Calculations on antipolar orthorhombic Pbca Hf0.5Zr0.5O2 with cation fractions of 12.5% scandium and 12.5% tantalum (0 GPa, Hf12Zr12Sc4Ta4O64 quasirandom supercell, single configuration) with DFT (LDA) (remark: not checked against measurements) yield an energy relative to the polar orthorhombic Pca2_1 phase of -16.8 meV per formula unit.
Calculations on the reaction Si-O + H2 → Si-H + H-O of one molecule with one Si-O bond in amorphous silicon oxycarbide with 9% C and no H (modelled as Si42C10O64) (at one 1.63 Å bond picked as typical, with the attacked Si bonded to 4 O, and the leaving O to 2 Si at an angle of 134° to the bond) with rev-vdW-DF2 on r2SCAN+rVV10 geometries (remark: not checked against measurements; the glass is a bond-switching model) yield a pre-reaction complex (PRC) formation energy from the free gas molecule and the empty glass host of 0.12 eV.
With r2SCAN+rVV10, we obtain for TiCl4 on the Co(0001) surface covered by one monolayer of H occupying fcc threefold hollows (coverage 1.19 × 10¹⁴ cm⁻², molecular state) (remark: not checked against measurements) an Ead (negative values indicate attraction to the surface) of -0.47 eV.
Calculations on the reaction Ru(PhEt)(Et-chd) → C16H21Ru* + H* (by C-H scission; Ru(PhEt)(Et-chd) = (1-ethyl-1,4-cyclohexadiene)(ethylbenzene)ruthenium) on bare Mo(110) (1.12 nm² cell) with rev-vdW-DF2//r2SCAN+rVV10 (remark: r2SCAN+rVV10 missed its lab check on barriers; crowded by its periodic images; the adsorbed molecule has a nearly broken bond) yield a transition-state energy relative to the adsorbed state of 0.39 eV.
With r2SCAN-D4//ωB97X-D3(BJ), we obtain for the gas-phase dissociation GaMe(OH)2 → GaMe(OH) + OH (remark: not checked against measurements) a bond dissociation energy at 0 K of 4.31 eV.
With DFT-HSE06, we obtain for neighbouring S vacancies within a single S atomic plane of free-standing monolayer 1T-PtS2 (remark: such sites, shapes and spins missed their lab check) an overall spin moment when the charge is +2 of 0.0 μB, an overall spin moment when the charge is +1 of 1 μB, an overall spin moment when the charge is 0 of 0.0 μB and an overall spin moment when the charge is -1 of 1 μB.
Calculations on B2 NiBe (r2SCAN lattice parameters and atomic positions) with LAK (remark: the lattice has imaginary phonons at 295 K in one or more functionals) yield a Fermi velocity averaged over the Fermi surface of 6.92 ×10⁵ m/s.
With HSE06 on r2SCAN geometries, we obtain for an O atom (bonded to 3 In and 1 Zn at 2.01 to 2.27 Å) in amorphous InGaZnO_x (In/Ga/Zn molar ratio 2/1/1) (undefected host, quenched structure no. 4) (remark: such values missed their lab check; a learned potential made the glass) a ¹⁷O quadrupolar coupling constant C_Q of 1.31 MHz.
Calculations on atomic iodine adsorbed on Si-terminated CoSi2(111) with rev-vdW-DF2 (remark: this method missed its lab check on binding energies) yield a Gibbs free energy change on adsorption (harmonic) at 200 °C and 10 Pa of -1.54 eV, a Gibbs free energy change on adsorption (harmonic) at 300 °C and 10 Pa of -1.33 eV and a Gibbs free energy change on adsorption (harmonic) at 400 °C and 10 Pa of -1.13 eV.
Calculations on the reaction O-MoCl4* + BEt3 → O-MoEtCl3* + BEt2Cl (ligand swap with a co-reactant; following O-H* + MoCl5 → O-MoCl4* + HCl; the grafted Mo is bonded to one O of the surface) on α-cristobalite SiO2(101) with single silanols (one OH per surface Si) at 4.9 per nm² (surface cell area 1.63 nm²) with r2SCAN+rVV10 yield a zero-point correction to Ea from the adsorbed state of 0.02 eV, a ZPE contribution to the saddle-point energy relative to the separated reactants of 0.02 eV, a ZPE correction to the adsorption energy of the unreacted adsorbed state of 0.01 eV and a ZPE correction to the reaction energy, separated reactants → separated products of -0.02 eV.
With rev-vdW-DF2, we obtain for an ordered monolayer of the carboxylic acid C12H24O3 (R-COOH → RCOO* + H*, R = 11-hydroxyundecyl, H* on a surface anion) on bare Cu2O(111) (4.84 molecules per nm², 3 per cell) (remark: a non-stoichiometric surface may be more stable; not every molecule is bonded to the surface; protons moved, so the layer isn't quite the equation's product; includes a rearrangement of the surface) a number of gauche defects in the chains of 0 per cell, an average number of bonds to the surface of 1 per molecule and an average adsorbate–substrate bond length d(O–Cu) of 2.05 Å.
Calculations on the reaction Zn* + 2 Cl* + 2 HCOOH(g) → Zn vacancy + Zn(HCOO)2(g) + 2 HCl(g) at a top Zn atom (originally bonded to 4 Cl) on exposed (100) plane of delta-phase ZnCl2 (surface unit cell of 1.82 nm²) with HSE06-D3(BJ)//r2SCAN+rVV10 (remark: r2SCAN+rVV10 missed its lab check on which materials etch) yield an overall reaction energy, normalised to the number of atoms removed of 3.56 eV.